Task: estimate the QSGW with the vertex result for the zirconium tin telluride ZrSnTe4 (space group Cmc2_1).
Answer: quasiparticle band gap from QSGW including vertex corrections 0.44 eV and lowest direct QP bandgap (QSGW incl. vertex correction) 0.47 eV